Mg₂Cd₂HgTe₅ (C2, No. 5), neutral vacancy on the Te sublattice (V(Te)) (next to 2 Cd and 2 Mg), simulation box of 30 atoms
functional: hybrid DFT (HSE06)
calculated largest energy gap near the Fermi level: 1.972 eV
calculated E_LUMO − E_HOMO: 1.972 eV

CsScHgF₆ (P312, No. 149)
functional: DFT (r2SCAN)
unit cell dimension a: 5.933 Å
c-axis lattice parameter: 6.204 Å

Pd₄Te (P-42₁c, No. 114), (001) surface, film 11.5 angstroms in thickness
functional: DFT (r2SCAN)
work function: 4.71 eV

CdHg₂C₃N₆ (C2/m, No. 12)
functional: DFT (r2SCAN)
electron effective mass m*: 0.65 m_0